When CuNiS4Sb (Imma) is calculated with r2SCAN meta-GGA, the Curie–Weiss temperature is -116 K.
When Zr3Co2NiAl3 (P-62m) is calculated with r2SCAN meta-GGA, the Curie–Weiss temperature is 80 K and the magnon velocity (minimum) is 86 km/s.
When Ni3O8 (R-3) is calculated with r2SCAN meta-GGA, the Curie–Weiss temperature is 189 K.
We ran r2SCAN meta-GGA on barium gadolinium iron oxide (Ba3GdFe2O9) (P3m1) and found that its Curie–Weiss temperature is -38 K.
When zirconium iron phosphide (ZrFe2P2) (P-3m1) is calculated with r2SCAN meta-GGA (remark: With all its spins parallel, the crystal lies 65 meV per spin above this order in r2SCAN, which is far more than in the model. So its spins don't follow the model, and none of these values can be relied on), the Curie–Weiss temperature is -40 K.
When intermetallic YCoZn (Pnma) is calculated with r2SCAN meta-GGA, the Curie–Weiss temperature is 148 K.
When scandium zirconium titanium phosphide (ScZrTi2P2) (I4mm) is calculated with r2SCAN meta-GGA, the Curie–Weiss temperature is -14 K.
When intermetallic MgTaMn4 (F-43m) is calculated with r2SCAN meta-GGA, the Curie–Weiss temperature is -1430 K.
When La2RuSn2 (C2/m) is calculated with r2SCAN meta-GGA, the Curie–Weiss temperature is 119 K.
We ran r2SCAN meta-GGA on intermetallic ScZrFeRh (P4mm) and found that its Curie–Weiss temperature is 292 K.
When intermetallic EuPdCd (Pnma) is calculated with r2SCAN+U, the Curie–Weiss temperature is 24 K.
We ran r2SCAN+U on EuAg (Pnma) and found that its Curie–Weiss temperature is 90 K.
When EuIrNSi (P4/nmm) is calculated with r2SCAN+U, the Curie–Weiss temperature is 44 K.
We ran r2SCAN meta-GGA on intermetallic CrAl2 (Cmcm) and found that its Curie–Weiss temperature is -83 K.
We ran r2SCAN meta-GGA on intermetallic NbCrMn4 (F-43m) and found that its Curie–Weiss temperature is -1820 K.
We ran r2SCAN meta-GGA on CrRh2Pd (P4/mmm) and found that its Curie–Weiss temperature is -510 K.